Task: estimate the ωB97M-V/SMD//B3LYP-D4 result for the intermediate in the aqueous cleavage of the Ge-O bond of Ge(OH)3-OGe(OH)3 (a cluster model of GeO2) by water (helped by NH3) (3 further explicit waters, etchant at 1 mol/L, associative path; at this point: adduct).
Answer: Wiberg bond order between the central Ge and the leaving O 0.53, intrinsic atomic orbital partial charge on the central germanium atom 1.71 e and net atomic charge of the leaving O from IAO population analysis -0.95 e

Task: estimate the ωB97M-V/SMD//B3LYP-D4 result for the first intermediate in the aqueous cleavage of the Ge-O bond of Ge(OH)3-OGe(OH)3 (a cluster model of GeO2) by acetic acid (3 further explicit waters, etchant at 1 mol/L, associative path; at this point: adduct).
Answer: Wiberg bond order between the central Ge and the leaving O 0.69, intrinsic atomic orbital partial charge on the central germanium atom 1.72 e and net atomic charge of the leaving O from IAO population analysis -0.94 e

Task: estimate the ωB97M-V/SMD//B3LYP-D4 result for the first intermediate in the aqueous cleavage of the Ge-O bond of Ge(OH)3-OSi(OH)3 (a cluster model of SiGe's oxide) by HF (3 further explicit waters, etchant at 1 mol/L, associative path; at this point: adduct).
Answer: Wiberg bond order between the central Ge and the leaving O 0.65, intrinsic atomic orbital partial charge on the central germanium atom 1.77 e, net atomic charge of the leaving O from IAO population analysis -0.99 e and Wiberg bond index (WBI) for the new Ge-F bond 0.47

Q: What does ωB97M-V/SMD//B3LYP-D4 give for the second intermediate in the aqueous cleavage of the Ge-O bond of Ge(OH)3-OSi(OH)3 (a cluster model of SiGe's oxide) by acid hydrolysis with H3O⁺ (3 further explicit waters, etchant at 1 mol/L, associative path; at this point: adduct)?
A: The Wiberg bond order between the central Ge and the leaving O is 0.29, the intrinsic atomic orbital partial charge on the central germanium atom is 1.77 e and the net atomic charge of the leaving O from IAO population analysis is -0.82 e.

Task: estimate the ωB97M-V/SMD//B3LYP-D4 result for the third transition state in the aqueous cleavage of the Ge-O bond of GeCl3-OGeH3 (a cluster model of GeO2) by HF (3 further explicit waters, etchant at 1 mol/L, associative path; at this point: Ge-O breaks and H transfer).
Answer: Wiberg bond order between the central Ge and the leaving O 0.04, intrinsic atomic orbital partial charge on the central germanium atom 1.32 e and net atomic charge of the leaving O from IAO population analysis -0.81 e

Task: estimate the ωB97M-V/SMD//B3LYP-D4 result for the second intermediate in the aqueous cleavage of the Ge-O bond of GeCl(OH)2-OGeH3 (a cluster model of GeO2) by F⁻ (3 further explicit waters, etchant at 1 mol/L, associative path; at this point: adduct).
Answer: Wiberg bond order between the central Ge and the leaving O 0.63, intrinsic atomic orbital partial charge on the central germanium atom 1.61 e, net atomic charge of the leaving O from IAO population analysis -0.93 e and Wiberg bond index (WBI) for the new Ge-F bond 0.50

Q: What does ωB97M-V/SMD//B3LYP-D4 give for transition state 1 of the Ge(OH)₃-OGe(OH)₃ + OH⁻ reaction in water (Ge–O scission, cluster model of GeO₂) (3 further explicit waters, etchant at 1 mol/L, associative path; at this point: Ge-O forms and H transfer)?
A: The Wiberg bond order between the central Ge and the leaving O is 0.69, the intrinsic atomic orbital partial charge on the central germanium atom is 1.71 e, the net atomic charge of the leaving O from IAO population analysis is -0.96 e and the Wiberg bond order (WBO) of the forming germanium–oxygen bond is 0.39.

Q: What does ωB97M-V/SMD//B3LYP-D4 give for the first intermediate in the aqueous cleavage of the Ge-O bond of GeCl(OH)2-OGeH3 (a cluster model of GeO2) by water (3 further explicit waters, in pure water, associative path; at this point: adduct)?
A: The Wiberg bond order between the central Ge and the leaving O is 0.73, the intrinsic atomic orbital partial charge on the central germanium atom is 1.61 e and the net atomic charge of the leaving O from IAO population analysis is -0.92 e.

Task: estimate the ωB97M-V/SMD//B3LYP-D4 result for the first intermediate in the aqueous cleavage of the Ge-O bond of GeCl2(OH)-OGeH3 (a cluster model of GeO2) by H2O2 (keeping its O-O bond) (3 further explicit waters, etchant at 1 mol/L, associative path; at this point: adduct).
Answer: Wiberg bond order between the central Ge and the leaving O 0.72, intrinsic atomic orbital partial charge on the central germanium atom 1.43 e and net atomic charge of the leaving O from IAO population analysis -0.90 e

Task: estimate the ωB97M-V/SMD//B3LYP-D4 result for TS1 for Ge–O cleavage by HCl in the GeO₂ cluster model Ge(OGeH₃)(OH)₂-OGeH₃ in aqueous solution (3 further explicit waters, etchant at 1 mol/L, its parts already together, associative path; at this point: Ge-Cl forms and H transfer).
Answer: Wiberg bond order between the central Ge and the leaving O 0.56, intrinsic atomic orbital partial charge on the central germanium atom 1.62 e, net atomic charge of the leaving O from IAO population analysis -0.85 e and Wiberg bond order (WBO) of the forming germanium–chlorine bond 0.47

Q: What does ωB97M-V/SMD//B3LYP-D4 give for the second transition state (TS2) in the mechanism by which HBr cleaves the Ge–O bond of Ge(OH)₃-OGe(OH)₃ (a cluster representing GeO₂) in water (3 further explicit waters, etchant at 1 mol/L, its parts already together, associative path; at this point: H transfer)?
A: The Wiberg bond order between the central Ge and the leaving O is 0.49, the intrinsic atomic orbital partial charge on the central germanium atom is 1.59 e and the net atomic charge of the leaving O from IAO population analysis is -0.84 e.

Task: estimate the ωB97M-V/SMD//B3LYP-D4 result for the fourth intermediate in the aqueous cleavage of the Ge-O bond of Ge(OH)F2-OGe(OH)3 (a cluster model of GeO2) by water (3 further explicit waters, in pure water, associative path; at this point: adduct).
Answer: Wiberg bond order between the central Ge and the leaving O 0.32, intrinsic atomic orbital partial charge on the central germanium atom 1.78 e and net atomic charge of the leaving O from IAO population analysis -0.78 e

Task: estimate the ωB97M-V/SMD//B3LYP-D4 result for the first intermediate in the aqueous cleavage of the Ge-O bond of Ge(OH)3-OH by HF with H3O⁺ (3 further explicit waters, etchant at 1 mol/L, its parts already together, associative path; at this point: adduct).
Answer: Wiberg bond order between the central Ge and the leaving O 0.64, intrinsic atomic orbital partial charge on the central germanium atom 1.78 e, net atomic charge of the leaving O from IAO population analysis -0.81 e and Wiberg bond index (WBI) for the new Ge-F bond 0.47

Task: estimate the ωB97M-V/SMD//B3LYP-D4 result for the second transition structure along the aqueous reaction pathway for water-induced Ge–O scission in GeO₂ modeled as a Ge(OH)₃-OGeH₃ cluster (3 further explicit waters, in pure water, associative path; at this point: 2 H transfers).
Answer: Wiberg bond order between the central Ge and the leaving O 0.68, intrinsic atomic orbital partial charge on the central germanium atom 1.71 e and net atomic charge of the leaving O from IAO population analysis -0.93 e

Q: What does ωB97M-V/SMD//B3LYP-D4 give for the second transition state in the aqueous cleavage of the Ge-O bond of GeH2(SiH3)-OH (a cluster model of SiGe) by HF2⁻ (3 further explicit waters, etchant at 1 mol/L, associative path; at this point: 2 H transfers)?
A: The Wiberg bond order between the central Ge and the leaving O is 0.46, the intrinsic atomic orbital partial charge on the central germanium atom is 0.67 e and the net atomic charge of the leaving O from IAO population analysis is -0.85 e.

Q: What does ωB97M-V/SMD//B3LYP-D4 give for Ge(OH)₃-OSiH₃ in water (before any attack on the bond shown by the dash)?
A: The Wiberg bond order between the central Ge and the leaving O is 0.74, the intrinsic atomic orbital partial charge on the central germanium atom is 1.80 e, the net atomic charge of the leaving O from IAO population analysis is -0.98 e, the ε_HOMO is -11.138 eV and the LUMO energy (may be a diffuse state) is 0.470 eV.

Q: What does ωB97M-V/SMD//B3LYP-D4 give for the second transition structure along the aqueous reaction pathway for water-induced Ge–O scission in GeO₂ modeled as a Ge(OH)₃-OGe(OH)₃ cluster (3 further explicit waters, in pure water, associative path; at this point: H transfer)?
A: The Wiberg bond order between the central Ge and the leaving O is 0.55, the intrinsic atomic orbital partial charge on the central germanium atom is 1.73 e and the net atomic charge of the leaving O from IAO population analysis is -0.94 e.

Q: What does ωB97M-V/SMD//B3LYP-D4 give for INT2 for Ge–O cleavage by H₃PO₄ in the GeO₂ cluster model GeCl₃-OGeH₃ in aqueous solution (3 further explicit waters, etchant at 1 mol/L, associative path; at this point: adduct)?
A: The Wiberg bond order between the central Ge and the leaving O is 0.44, the intrinsic atomic orbital partial charge on the central germanium atom is 1.27 e and the net atomic charge of the leaving O from IAO population analysis is -0.77 e.

Q: What does ωB97M-V/SMD//B3LYP-D4 give for the fourth transition state in the aqueous cleavage of the Ge-O bond of Ge(OH)3-OSiH3 (a cluster model of SiGe's oxide) by NH3 (3 further explicit waters, etchant at 1 mol/L, associative path; at this point: Ge-O breaks)?
A: The Wiberg bond order between the central Ge and the leaving O is 0.13, the intrinsic atomic orbital partial charge on the central germanium atom is 1.68 e and the net atomic charge of the leaving O from IAO population analysis is -0.89 e.

Task: estimate the ωB97M-V/SMD//B3LYP-D4 result for the first transition state for hydrolysis of the Ge-O bond of the GeO₂ cluster model GeCl₃-OGeH₃ in aqueous solution (3 further explicit waters, in pure water, associative path; at this point: Ge-O forms) (remark: the vibrations don't confirm a saddle).
Answer: Wiberg bond order between the central Ge and the leaving O 0.83, intrinsic atomic orbital partial charge on the central germanium atom 1.25 e, net atomic charge of the leaving O from IAO population analysis -0.89 e and Wiberg bond order (WBO) of the forming germanium–oxygen bond 0.06

Task: estimate the ωB97M-V/SMD//B3LYP-D4 result for the third intermediate in the aqueous cleavage of the Ge-O bond of GeCl3-OGeH3 (a cluster model of GeO2) by F⁻ (3 further explicit waters, etchant at 1 mol/L, associative path; at this point: adduct).
Answer: Wiberg bond order between the central Ge and the leaving O 0.41, intrinsic atomic orbital partial charge on the central germanium atom 1.35 e, net atomic charge of the leaving O from IAO population analysis -0.77 e and Wiberg bond index (WBI) for the new Ge-F bond 0.50

Task: estimate the ωB97M-V/SMD//B3LYP-D4 result for the first intermediate in the aqueous cleavage of the Ge-O bond of Ge(OH)3-OGeH3 (a cluster model of GeO2) by HF with H3O⁺ (3 further explicit waters, etchant at 1 mol/L, its parts already together, associative path; at this point: adduct).
Answer: Wiberg bond order between the central Ge and the leaving O 0.72, intrinsic atomic orbital partial charge on the central germanium atom 1.77 e, net atomic charge of the leaving O from IAO population analysis -0.90 e and Wiberg bond index (WBI) for the new Ge-F bond 0.49

Q: What does ωB97M-V/SMD//B3LYP-D4 give for INT2 for Ge–O cleavage by H₃PO₄ in the GeO₂ cluster model Ge(OH)F₂-OGe(OH)₃ in aqueous solution (3 further explicit waters, etchant at 1 mol/L, associative path; at this point: adduct)?
A: The Wiberg bond order between the central Ge and the leaving O is 0.62, the intrinsic atomic orbital partial charge on the central germanium atom is 1.78 e and the net atomic charge of the leaving O from IAO population analysis is -0.94 e.

Task: estimate the ωB97M-V/SMD//B3LYP-D4 result for the intermediate in the aqueous cleavage of the Ge-O bond of GeH3-OH by HF2⁻ (3 further explicit waters, etchant at 1 mol/L, associative path; at this point: adduct).
Answer: Wiberg bond order between the central Ge and the leaving O 0.26, intrinsic atomic orbital partial charge on the central germanium atom 0.85 e, net atomic charge of the leaving O from IAO population analysis -0.77 e and Wiberg bond index (WBI) for the new Ge-F bond 0.46